{"formula": "orthorhombic ordered Ta0.2Nb0.8N", "sg": "Amm2", "xc": "SCAN", "electronic DOS in a window of about ±0.4 eV centered on the Fermi energy [states/eV per atom]": 0.094}